Calculated properties

r2SCAN+rVV10 run on Bi2Mg10Te7 [Imm2] finished: cell volume per atom = 32.8 Å³/atom
hybrid DFT (HSE06) run on Gd2O(CO3)2 [P321] finished: cell volume per atom = 12.2 Å³/atom